Calculated properties

Within r²SCAN with HSE06 band edges, a zirconium-for-scandium substitution in double perovskite TaScBa₂O₆ [Fm-3m] (growth conditions most conducive to defect formation) (remark: further charges may be stable) is found to have a formation energy in the +1 charge state with the Fermi level at the valence band maximum of -4.24 eV and a formation energy in the 0 charge state with the Fermi level at the valence band maximum of 0.41 eV.

Within r²SCAN with HSE06 band edges, hydrogen in an interstitial position in MgAs₄ [P4₁2₁2] (growth conditions most conducive to defect formation) is found to have a formation energy in the +1 charge state with the Fermi level at the valence band maximum of 0.82 eV, a formation energy in the 0 charge state with the Fermi level at the valence band maximum of 2.18 eV and a formation energy in the -1 charge state with the Fermi level at the valence band maximum of 2.98 eV.

A fluorine-for-selenium substitution in Cd₂HgTe₂Se [Cmc2₁] (growth conditions most conducive to defect formation) was studied in r²SCAN+rVV10 with HSE06 band edges, where its formation energy in the +1 charge state with the Fermi level at the valence band maximum equals 0.39 eV and its formation energy in the -1 charge state with the Fermi level at the valence band maximum equals 2.05 eV.

Within r²SCAN with HSE06 band edges, a missing vanadium atom in V₈BaO₂₁ [P-1] (2i site at (0.46, 0.18, 0.08), under the growth conditions most favorable for the defect) (remark: further charges may be stable) is found to have a formation energy in the +1 charge state with the Fermi level at the valence band maximum of 4.33 eV, a formation energy in the 0 charge state with the Fermi level at the valence band maximum of 5.19 eV, a formation energy in the -1 charge state with the Fermi level at the valence band maximum of 5.88 eV, a formation energy in the -2 charge state with the Fermi level at the valence band maximum of 8.58 eV, a formation energy in the -3 charge state with the Fermi level at the valence band maximum of 11.23 eV and a formation energy in the -4 charge state with the Fermi level at the valence band maximum of 13.64 eV.

A carbon-for-oxygen substitution in chromatite (calcium chromate) (growth conditions most conducive to defect formation) was studied in r²SCAN with HSE06 band edges (remark: further charges may be stable), where its formation energy in the +2 charge state with the Fermi level at the valence band maximum equals 2.96 eV, its formation energy in the +1 charge state with the Fermi level at the valence band maximum equals 4.74 eV and its formation energy in the -2 charge state with the Fermi level at the valence band maximum equals 16.16 eV.

Within r²SCAN+rVV10 with HSE06 band edges, Sn vacancy in Zn2SnSe4 [I-4] (in the growth that favours it most) (remark: further charges may be stable) is found to have a formation energy in the -4 charge state with the Fermi level at the valence band maximum of 9.39 eV.

A phosphorus antisite on the indium site in In₂AsP [I-42d] (growth conditions most conducive to defect formation) was studied in r²SCAN+rVV10 with HSE06 band edges, where its formation energy in the +2 charge state with the Fermi level at the valence band maximum equals 0.50 eV, its formation energy in the +1 charge state with the Fermi level at the valence band maximum equals 1.13 eV, its formation energy in the 0 charge state with the Fermi level at the valence band maximum equals 1.91 eV and its formation energy in the -1 charge state with the Fermi level at the valence band maximum equals 3.31 eV.

A lithium-for-calcium substitution in K2NiF4-type calcium orthogermanate (growth conditions most conducive to defect formation) was studied in r²SCAN with HSE06 band edges, where its formation energy in the +1 charge state with the Fermi level at the valence band maximum equals 2.01 eV, its formation energy in the 0 charge state with the Fermi level at the valence band maximum equals 2.02 eV and its formation energy in the -1 charge state with the Fermi level at the valence band maximum equals 3.07 eV.